Computed values

WS2 in P63/mmc, 2H polytype, in tension along [10-10], other stresses relaxed / r2SCAN+rVV10 / distance between the W-S neighbours that the load stretches most (at 12.5% tensile strain) 2.533 Å / distance between the W-S neighbours that the load stretches most (at 15% tensile strain) 2.566 Å / distance between the W-S neighbours that the load stretches most (at 17.5% tensile strain) 2.601 Å / distance between the W-S neighbours that the load stretches most (at 20% tensile strain) 2.641 Å / distance between the W-S neighbours that the load stretches most (at 22.5% tensile strain) 2.685 Å / distance between the W-S neighbours that the load stretches most (at 25% tensile strain) 2.738 Å